Compound & System & Theory & Remark & Formation energy of the added O (relative to O2 at 0 K, uncorrected) [eV] & Bader electron transfer from the defect to the bottom electrode atoms & Excess Bader electron count due to the defect, summed over the top electrode's own atoms & Bader charge of the added O [e] \\
\hline
shorted metal-ferroelectric-metal structure of Pca2_1 Hf$_{0.5}$Zr$_{0.5}$O$_{2}$(111) with Ru(0001) as top and bottom electrodes & 6 cation planes thick, ordered alloy, hcp Ru strained to fit the film, abrupt single-domain model, polarization counted from cubic fluorite, polarized from bottom to top, with one added O atom just above cation plane 5 from the bottom (by its place in the cubic fluorite), one per 45 Å², neutral cell & r2SCAN+rVV10 & not checked against measurements & 1.22 & 0.04 & -0.15 & -0.70 \\